Calculated properties

According to rev-vdW-DF2, CHCO adsorbed on the Rh(111) surface precovered with 6.0 × 10^14 CH3C/cm² (1.01 nm² cell) has a shortest adsorbate-to-substrate C–Rh bond distance of 2.02 Å, an internal C-H bond length of the adsorbate of 1.10 Å, an intramolecular C–C bond length of the adsorbed species of 1.45 Å and an internal C-O bond length of the adsorbate of 1.22 Å.